- Rb4NaH5 (R-3m): HSE theoretical band gap E_g 3.88 eV
- rhombohedral Ba2SrMn2O8 (barium strontium manganese oxide) (R-3m), under biaxial strain of -1.5% in the (0001) plane: HSE theoretical band gap E_g 3.41 eV
- tetragonal TaRu5Si4 (tantalum ruthenium silicide) (P4/mmm), under biaxial strain of +1.5% in the (110) plane: GAM theoretical band gap E_g 0.00 eV
- tetragonal Rb2NaAuO (rubidium sodium gold oxide) (P4/mmm): SCAN0 theoretical band gap E_g 2.53 eV
- orthorhombic Ba2CoO3 (barium cobalt oxide) (Immm): HSE (remark: doubtful) theoretical band gap E_g 2.19 eV
- orthorhombic Li2H4O2BrI (Pmm2), -1% axial strain in the [001] direction: HSE theoretical band gap E_g 5.00 eV
- hexagonal Mg2Mn3O8 (magnesium manganese oxide) (P6_3mc): r2SCAN0 (remark: doubtful: the k-points may have missed a band edge, or a crossing of bands) theoretical band gap E_g 4.53 eV
- 2H-TaS2, +3% axial strain in the [11-20] direction: HSE06+D3(BJ) theoretical band gap E_g 0.00 eV